In-Ga-Zn oxide (amorphous, 2:3:1 metal atomic ratio), O atom (bonded to 1 In, 1 Ga and 1 Zn; to 2 In, 1 Ga and 1 Zn without the defect; 3.58 Å from the defect) at an O vacancy (charge +2; the missing O was bonded to 1 In, 1 Ga and 1 Zn; nearest metals In at 2.8 Å, Zn at 2.9 Å, Ga at 3.1 Å, In at 3.3 Å and Ga at 3.5 Å)
functional: LAK on r²SCAN geometries
remark: such values missed their lab check; a learned potential made the glass; includes a lasting rearrangement of the glass
quadrupole coupling C_Q of ¹⁷O: 5.14 MHz

CH3C(CH2)(CH3)N(ads) on Si-terminated t-MoSi2(112) (N precoverage = 7.3 nm⁻²), lateral cell area: 1.24 nm²
functional: rev-vdW-DF2
remark: the surface itself rearranges; the layer rearranges into a higher form than its reference, and a lower one may exist; the layer has a lower arrangement that the search missed; may include a further rebuilding of the surface
net Bader charge on the adsorbate: -2.10 e
work function change on adsorption: -0.56 eV
highest harmonic wavenumber of the adsorbate: 3013 cm-1